DFT results

Formula	Symmetry	Functional	Remark	Energy of mixing from MoN and TiN in the Pm-3m structure [meV/atom]
titanium molybdenum nitride TiMo$_5$N$_6$	I4/mmm	LDA	doubtful: it includes the strain energy of another functional's geometry	-34.76